Calculations on an O atom (bonded to 1 In and 3 Ga; 3.86 Å from the defect) at interstitial H (charge -1; as a hydroxyl; nearest metals Ga at 2.5 Å, Zn at 2.7 Å, In at 2.8 Å, In at 3.1 Å and In at 3.1 Å) in amorphous InGaZnO4 of low density (4.75 g/cm³) with LAK on r2SCAN geometries (remark: such values missed their lab check; a learned potential made the glass; metals trap two of the electrons, and in HSE06 such forms are almost never as stable as charge +1; includes a lasting rearrangement of the glass) yield a ¹⁷O quadrupolar coupling constant C_Q of 2.98 MHz.